Compound & Case & Theory & Remark & E_th (thermochemical, 0 K) [eV] \\
\hline
gas-phase dissociative electron attachment e⁻ + InCl(OtBu) → In(OtBu) + Cl⁻ & - & CCSD(T)//ωB97X-D3(BJ) & not checked against measurements & -1.56 \\
gas-phase ion-pair formation e⁻ + BMe2(CH2Ph) → BMe2⁺ + CH2Ph⁻ + e⁻ & - & r²SCAN-D4//ωB97X-D3(BJ) & not checked against measurements & 8.84 \\
CO⁺ + W(CO)2(PH3) + 2e⁻ fragmentation channel of gas-phase W(CO)3(PH3) under electron impact & - & CCSD(T)//ωB97X-D3(BJ) & not checked against measurements & 16.22 \\
the gas-phase dissociative ionization e⁻ + NbCl5(NHMe2) → NbCl4(NHMe2)⁺ + Cl + 2 e⁻ & - & B2GP-PLYP-D3(BJ)//ωB97X-D3(BJ) & not checked against measurements & 10.09 \\
the gas-phase dissociative ionization e⁻ + SnEtCl3 → SnCl3 + C2H5⁺ + 2 e⁻ & - & CCSD(T)//ωB97X-D3(BJ) & not checked against measurements & 10.95 \\
gas-phase dissociative ionization e⁻ + SnMe3(SMe) → SnMe3 + SMe⁺ (rearranged) + 2 e⁻ & - & r²SCAN-D4//ωB97X-D3(BJ) & not checked against measurements & 10.92 \\
electron-induced breakup of a free Cr(C6H6) molecule into atomic chromium, the C6H6⁺ cation and 2 outgoing electrons & - & PBE0-D3(BJ)//ωB97X-D3(BJ) & not checked against measurements & 9.26 \\
gas-phase ion-pair formation e⁻ + SbH(iPr)2 → Sb(iPr)2⁺ + H⁻ + e⁻ & - & B2GP-PLYP-D3(BJ)//ωB97X-D3(BJ) & not checked against measurements & 9.32 \\
the gas-phase ion-pair formation e⁻ + VH(NHMe)3 → V(NHMe)3⁺ + H⁻ + e⁻ & - & PBE0-D3(BJ)//ωB97X-D3(BJ) & not checked against measurements & 7.92 \\
gas-phase ion-pair formation e⁻ + RhCp(CO)(thf) → RhCp(thf)⁻ (as loosely held pieces) + CO⁺ + e⁻ & thf: tetrahydrofuran & ωB97M-V//ωB97X-D3(BJ) & not checked against measurements; a ground state's spin is unsure & 16.12 \\
gas-phase electron-impact dissociative ionization of CoCl2·THF to neutral CoCl·THF + Cl⁺, with 2 electrons outgoing & thf: tetrahydrofuran & ωB97M-V//ωB97X-D3(BJ) & not checked against measurements & 16.81 \\
gas-phase dissociative electron attachment e⁻ + Pt(MeCp)HMe2 → Pt(MeCp)HMe + CH3⁻ & - & B2GP-PLYP-D3(BJ)//ωB97X-D3(BJ) & not checked against measurements & 2.45 \\
process e⁻ + Cr(CO)5(OH2) → Cr(CO)5⁻ + H2O (DEA, gas phase) & - & PBE0-D3(BJ)//ωB97X-D3(BJ) & not checked against measurements & -1.48 \\
gas-phase dissociative electron attachment e⁻ + SnMe(OMe)2 → SnMe(OMe)⁻ + OCH3 & - & CCSD(T)//ωB97X-D3(BJ) & not checked against measurements & 1.18 \\
the gas-phase dissociative electron attachment e⁻ + SiCpH3 → SiCpH2⁻ + H & - & ωB97M-V//ωB97X-D3(BJ) & not checked against measurements & 2.25 \\
gas-phase ion-pair formation e⁻ + Pt(NH2)(acac) → Pt(acac)⁺ + NH2⁻ + e⁻ & acac: acetylacetonato & ωB97M-V//ωB97X-D3(BJ) & not checked against measurements & 9.89 \\